{"compound": "SnCeO4", "space_group": "C2/c, #15", "method": "SevenNet-0 (machine-learned potential)", "Voigt–Reuss–Hill shear modulus [GPa]": 60.53, "Young's modulus E in the Hill approximation [GPa]": 158.5, "isotropic Poisson ratio (VRH)": 0.309, "longitudinal sound speed in the polycrystalline material [km/s]": 5.727, "polycrystalline shear wave velocity [km/s]": 3.011, "θ_D from the mean sound velocity [K]": 422.2}
{"compound": "MnFePdNi9", "space_group": "Amm2", "method": "PET-OMat-S (machine-learned potential)", "Voigt–Reuss–Hill shear modulus [GPa]": 85.44, "Young's modulus E in the Hill approximation [GPa]": 221.7, "isotropic Poisson ratio (VRH)": 0.297, "longitudinal sound speed in the polycrystalline material [km/s]": 5.730, "polycrystalline shear wave velocity [km/s]": 3.077, "θ_D from the mean sound velocity [K]": 454.1}
{"compound": "TiO2", "space_group": "P3121", "method": "MACE-MPA-0+D3(BJ) (machine-learned potential)", "Voigt–Reuss–Hill shear modulus [GPa]": 11.22, "Young's modulus E in the Hill approximation [GPa]": 26.37, "elastic stiffness constant C11 [GPa]": 35.73, "elastic stiffness constant C12 [GPa]": 6.62, "elastic stiffness constant C13 [GPa]": 1.20, "elastic stiffness constant C33 [GPa]": 32.95, "measured": "TiO2 (rutile, P42/mnm): shear modulus = 112.4 GPa (298 K, isotropic average); TiO2 (tetragonal): Young's modulus = 283 GPa"}
{"compound": "Ag2Na2SeTe", "space_group": "P4mm, #99", "method": "r²SCAN+D3(BJ)", "Voigt–Reuss–Hill shear modulus [GPa]": 17.06, "Young's modulus E in the Hill approximation [GPa]": 44.79, "elastic stiffness constant C11 [GPa]": 72.58, "elastic stiffness constant C12 [GPa]": 16.00, "elastic stiffness constant C13 [GPa]": 29.20}
{"compound": "SnAlW2Ti4", "space_group": "R-3m, #166", "method": "SevenNet-l3i5 (machine-learned potential)", "Voigt–Reuss–Hill shear modulus [GPa]": 11.81, "Young's modulus E in the Hill approximation [GPa]": 34.54, "elastic stiffness constant C11 [GPa]": 193.3, "elastic stiffness constant C12 [GPa]": 136.4, "elastic stiffness constant C13 [GPa]": 131.7, "elastic stiffness constant C33 [GPa]": 180.2}
{"compound": "WSnK2O6", "space_group": "Fm-3m, #225", "method": "PET-OMat-S (machine-learned potential)", "Voigt–Reuss–Hill shear modulus [GPa]": 96.95, "Young's modulus E in the Hill approximation [GPa]": 240.3, "isotropic Poisson ratio (VRH)": 0.239, "longitudinal sound speed in the polycrystalline material [km/s]": 6.877, "polycrystalline shear wave velocity [km/s]": 4.026, "θ_D from the mean sound velocity [K]": 561.9}
{"compound": "Ti2CuYO6", "space_group": "Pmn2_1, #31", "method": "SevenNet-0 (machine-learned potential)", "Voigt–Reuss–Hill shear modulus [GPa]": 42.34, "Young's modulus E in the Hill approximation [GPa]": 111.9, "isotropic Poisson ratio (VRH)": 0.322, "longitudinal sound speed in the polycrystalline material [km/s]": 5.709, "polycrystalline shear wave velocity [km/s]": 2.928, "θ_D from the mean sound velocity [K]": 431.7}
{"compound": "Ga5PSb4", "space_group": "Imm2", "method": "MACE-MPA-0 (machine-learned potential)", "Voigt–Reuss–Hill shear modulus [GPa]": 27.79, "Young's modulus E in the Hill approximation [GPa]": 70.69}
{"compound": "wurtzite MgS", "space_group": "P6_3mc, #186", "method": "PET-OMAD-S (machine-learned potential)", "Voigt–Reuss–Hill shear modulus [GPa]": 15.41, "Young's modulus E in the Hill approximation [GPa]": 42.32, "elastic stiffness constant C11 [GPa]": 78.72, "elastic stiffness constant C12 [GPa]": 48.29, "elastic stiffness constant C13 [GPa]": 44.78, "elastic stiffness constant C33 [GPa]": 69.58}
{"compound": "InGa2P3", "space_group": "Imm2", "method": "PBE", "Voigt–Reuss–Hill shear modulus [GPa]": 42.88, "Young's modulus E in the Hill approximation [GPa]": 106.8, "isotropic Poisson ratio (VRH)": 0.245, "calculated Vickers hardness (empirical relation) [GPa]": 6.475, "longitudinal sound speed in the polycrystalline material [km/s]": 5.463}
{"compound": "AlIn3N4", "space_group": "P3m1, #156", "method": "GFN1-xTB (tight binding)", "Voigt–Reuss–Hill shear modulus [GPa]": 30.09, "Young's modulus E in the Hill approximation [GPa]": 80.26, "elastic stiffness constant C11 [GPa]": 123.6, "elastic stiffness constant C12 [GPa]": 59.34, "elastic stiffness constant C13 [GPa]": 55.32, "elastic stiffness constant C33 [GPa]": 137.1}
{"compound": "ZnCdMg2O4", "space_group": "P4/mmm, #123", "method": "PBEsol", "Voigt–Reuss–Hill shear modulus [GPa]": 80.24, "Young's modulus E in the Hill approximation [GPa]": 206.3, "elastic stiffness constant C11 [GPa]": 253.1, "elastic stiffness constant C12 [GPa]": 115.5, "elastic stiffness constant C13 [GPa]": 112.4}